First-principles data

With r2SCAN+rVV10, we obtain for an S atom (in C2H5S; bonded to C, and to 2 Zr of the surface) of reacted EtSH (split into C2H5S (on Zr) and H (on O)) on bare monoclinic-phase ZrO2 (001) substrate (adsorbed at a surface density of 0.93 × 10¹⁴ per cm²) (remark: the surface is metastable, as it has a lower form; other products may be lower) a bonded S–C distance of 1.83 angstrom, a minimum S–Zr bond distance to the substrate of 2.68 angstrom, a maximum bond length r_max(S–Zr_surf) of 2.71 angstrom and a Δz above the uppermost heavy atom of the adsorbate-free surface of 1.1 angstrom.